Calculated properties

DFT-r2SCAN gives BaRh2Cu3 in P6/mmm an energy of formation of 0.00 eV/atom.

DFT-r2SCAN predicts that monoclinic Ca1 Ga2 Pt4 Sr3 in C2, #5 has an energy of formation of -0.94 eV/atom.

vdW-DF3-opt2 gives orthorhombic Ga1 In4 Sb5 in Imm2, #44 (remark: doubtful: it includes the strain energy of another functional's geometry) an energy of formation of -0.08 eV/atom.

DFT-PBEsol predicts that Sr6SiO8 in Fm-3m has an energy of formation of -2.73 eV/atom.

DFT-PBEsol gives tetragonal Ag2 Be1 Si1 Te4 in I4̄2m, #121 an energy of formation of -0.06 eV/atom.

DFT-r2SCAN predicts that ScPt2Ga in I4/mmm has an energy of formation of -1.05 eV/atom.

RPA@r²SCAN gives monoclinic Ca1 P2 in P2₁/m, #11 (remark: doubtful: it includes the strain energy of another functional's geometry) an energy of formation of -0.76 eV/atom.

DFT-PBEsol predicts that monoclinic Cs1 In1 Se1 in C2/m, #12 has an energy of formation of -0.72 eV/atom.